Calculated properties

r2SCAN+rVV10 gives Mg2CdTe3 (space group Cc) a lattice thermal conductivity along the a axis at 300 K from the Boltzmann transport equation with r2SCAN of 4.76 W/m·K, a b-axis κl at T = 300 K obtained by solving the BTE with the r²SCAN functional of 4.12 W/m·K, a κL along c at 300 K (r2SCAN-BTE) of 4.76 W/m·K, a phonon mean-free-path at a normalised accumulated thermal conductivity of 0.5 at 300 K (Peierls–Boltzmann equation, r²SCAN) of 155.1 nm, a Tr(κL)/3 of the isotopically pure material at 300 K (BTE, r2SCAN functional) of 4.54 W/m·K and a four-phonon contribution to the total scattering rate of heat-carrying phonons at 300 K (BTE, r2SCAN) of 18.0 %.

r2SCAN+rVV10 predicts that ScHfSb (space group P4/nmm) has a spectral bandwidth of optical hyperbolicity of 0.00 eV, a chroma C* of 3, a CIE 1976 lightness (L*) of 71, an a* (CIE 1976 L*a*b*) of -2, a color coordinate b* of 2 and a smallest eigenvalue of the plasma frequency tensor of 2.07 eV.

r2SCAN+rVV10 predicts that beta-MnS (space group F-43m) has an E_f of -1.10 eV atom⁻¹. Measurements on it find a formation enthalpy of -47.6 kcal/mol (β, sphalerite, 298 K).

r²SCAN gives MgZr3 (space group Cmcm) a mass per unit volume of 5.38 g/cc, a formation energy with respect to competing phases of 114 meV atom⁻¹, an atomisation energy per atom of 4.59 eV atom⁻¹ and a DOS at EF of 1.15 per eV per atom.

Meep, on r2SCAN predicts that Pd5AlSb (space group Pnma) has a wire grid polarizer contrast ratio at 365 nm of 21.8 dB and an optical transmission through the wire-grid polarizer (WGP) at 365 nm of 65 %.

r2SCAN0 gives Mg(IO3)2·H2O (space group P21/c) (remark: without LO-TO splitting) a highest optical phonon frequency at Γ of 3796 cm^-1.

r2SCAN+rVV10 gives BiCuTe2 (space group Pnma) a lattice contribution to the thermal conductivity at 300 K, maximized over direction (Boltzmann equation, r2SCAN functional) of 1.80 W/m·K.

r2SCAN+rVV10 gives NiSbAs (space group P213) a mass per unit volume of 7.90 g/cc, a formation energy with respect to competing phases of 31 meV atom⁻¹, an atomisation energy per atom of 3.81 eV atom⁻¹ and a DOS at EF of 0.26 per eV per atom.

r2SCAN+U+rVV10 gives brown phase BaNd2CuO5 a G of 69 GPa and a Young's modulus E of 178 GPa.

anisotropic Eliashberg theory in r2SCAN predicts that kotulskite (PdTe) (space group P63/mmc) has a Tc within anisotropic Migdal-Eliashberg theory at the r2SCAN level of 6.0 K. Measurements on it find a superconducting temperature of 3.85 K (NiAs type, depends on preparation and exact stoichiometry).

GGA-PBEsol gives Hf5Si3 (space group P63/mcm) a G of 93 GPa and a Young's modulus E of 232 GPa.

r2SCAN+rVV10 predicts that Au4InSb3 (space group Cmmm) has a mass per unit volume of 11.62 g/cc, a formation energy with respect to competing phases of 52 meV atom⁻¹, an atomisation energy per atom of 3.34 eV atom⁻¹ and a DOS at EF of 0.41 per eV per atom.